a-InGaZnO4 cooled at a rate of 3 × 10¹² K/s, Zn atom (bonded to 5 O at 1.88 to 2.47 Å), non-defective cell, melt-quench realization 3
functional: r2SCAN with semicore states
remark: such values missed their lab check; a learned potential made the glass
quadrupole coupling C_Q of ⁶⁷Zn: -27.1 MHz

a-In–Ga–Zn–O with cation ratio In:Ga:Zn = 2:1:1, Zn atom (bonded to 4 O at 1.96 to 2.06 Å), non-defective cell, melt-quench realization 7
functional: LAK on r2SCAN geometries
remark: such values missed their lab check; a learned potential made the glass
quadrupole coupling C_Q of ⁶⁷Zn: -19.2 MHz

amorphous In-Zn oxide (In:Zn = 1:3), Zn atom (bonded to 3 O and 1 H; to 4 O without the defect; 1.68 Å from the defect) at an O vacancy holding one H (charge -1; as H on metal; the missing O was bonded to 4 Zn; nearest metals Zn at 1.3 Å, Zn at 1.7 Å, Zn at 1.7 Å, Zn at 2.8 Å and In at 3.3 Å)
functional: r²SCAN
remark: such values missed their lab check; a learned potential made the glass; it may ionize in a larger cell; metals trap two of the electrons, and in HSE06 such forms are almost never as stable as charge +1; includes a lasting rearrangement of the glass
quadrupole coupling C_Q of ⁶⁷Zn: 10.1 MHz
field-gradient asymmetry η: 0.41

a-In–Ga–Zn–O with cation ratio In:Ga:Zn = 1:3:6, Zn atom (bonded to 4 O; 2.40 Å from the defect) at interstitial H (charge -1; as a hydroxyl; nearest metals Zn at 2.4 Å, Zn at 2.4 Å, In at 2.6 Å, Zn at 2.7 Å and Zn at 2.7 Å)
functional: r²SCAN
remark: such values missed their lab check; a learned potential made the glass; metals trap two of the electrons, and in HSE06 such forms are almost never as stable as charge +1
quadrupole coupling C_Q of ⁶⁷Zn: 24.9 MHz
field-gradient asymmetry η: 0.67